{"formula": "tetragonal Ti₂CoIr₂CuAl₂", "sg": "P-4m2", "xc": "r²SCAN", "average atomic basin volume of titanium from Bader analysis [Å^3]": 9.0, "average atomic basin volume of cobalt from Bader analysis [Å^3]": 14.2, "average atomic basin volume of iridium from Bader analysis [Å^3]": 26.0, "average atomic basin volume of copper from Bader analysis [Å^3]": 13.9, "average atomic basin volume of aluminum from Bader analysis [Å^3]": 5.8}
{"formula": "orthorhombic ZrAuSb₂", "sg": "Amm2", "xc": "r²SCAN", "average atomic basin volume of zirconium from Bader analysis [Å^3]": 15.1, "average atomic basin volume of gold from Bader analysis [Å^3]": 23.1, "average atomic basin volume of antimony from Bader analysis [Å^3]": 27.0}
{"formula": "Li8SnO6", "sg": "R-3", "xc": "r²SCAN", "average atomic basin volume of lithium from Bader analysis [Å^3]": 2.9, "average atomic basin volume of tin from Bader analysis [Å^3]": 10.0, "average atomic basin volume of oxygen from Bader analysis [Å^3]": 16.2}
{"formula": "trigonal BiRhGeO₆", "sg": "P-31c", "xc": "r²SCAN", "average atomic basin volume of bismuth from Bader analysis [Å^3]": 17.1, "average atomic basin volume of rhodium from Bader analysis [Å^3]": 10.3, "average atomic basin volume of germanium from Bader analysis [Å^3]": 6.1, "average atomic basin volume of oxygen from Bader analysis [Å^3]": 12.6}
{"formula": "orthorhombic RbSnO(AsO₄)", "sg": "Pna2₁", "xc": "r²SCAN", "average atomic basin volume of rubidium from Bader analysis [Å^3]": 26.4, "average atomic basin volume of tin from Bader analysis [Å^3]": 9.9, "average atomic basin volume of arsenic from Bader analysis [Å^3]": 7.7, "average atomic basin volume of oxygen from Bader analysis [Å^3]": 16.2}
{"formula": "tetragonal Li₄RhH₄", "sg": "I4/m", "xc": "r²SCAN", "average atomic basin volume of lithium from Bader analysis [Å^3]": 3.5, "average atomic basin volume of rhodium from Bader analysis [Å^3]": 27.1, "average atomic basin volume of hydrogen from Bader analysis [Å^3]": 9.6}
{"formula": "Mn2Ni5Ge", "sg": "Pbam", "xc": "r²SCAN", "average atomic basin volume of manganese from Bader analysis [Å^3]": 10.2, "average atomic basin volume of nickel from Bader analysis [Å^3]": 11.8, "average atomic basin volume of germanium from Bader analysis [Å^3]": 13.7}
{"formula": "trigonal Y₂Ga₆Al", "sg": "P-3m1", "xc": "r²SCAN", "average atomic basin volume of yttrium from Bader analysis [Å^3]": 16.5, "average atomic basin volume of gallium from Bader analysis [Å^3]": 20.9, "average atomic basin volume of aluminum from Bader analysis [Å^3]": 11.1}
{"formula": "orthorhombic Ni₈GeSi₂", "sg": "Immm", "xc": "r²SCAN", "average atomic basin volume of nickel from Bader analysis [Å^3]": 11.0, "average atomic basin volume of germanium from Bader analysis [Å^3]": 12.4, "average atomic basin volume of silicon from Bader analysis [Å^3]": 10.5}
{"formula": "tetragonal Ta₂VMn", "sg": "P4/mmm", "xc": "r²SCAN", "average atomic basin volume of tantalum from Bader analysis [Å^3]": 16.6, "average atomic basin volume of vanadium from Bader analysis [Å^3]": 11.8, "average atomic basin volume of manganese from Bader analysis [Å^3]": 14.7}
{"formula": "Ba5AgIn4", "sg": "P4/mmm", "xc": "r²SCAN", "average atomic basin volume of barium from Bader analysis [Å^3]": 31.2, "average atomic basin volume of silver from Bader analysis [Å^3]": 40.6, "average atomic basin volume of indium from Bader analysis [Å^3]": 45.4}
{"formula": "tetragonal Sr₂MgRh₄Sn₃", "sg": "P-4m2", "xc": "r²SCAN", "average atomic basin volume of strontium from Bader analysis [Å^3]": 18.9, "average atomic basin volume of magnesium from Bader analysis [Å^3]": 6.8, "average atomic basin volume of rhodium from Bader analysis [Å^3]": 26.0, "average atomic basin volume of tin from Bader analysis [Å^3]": 23.2}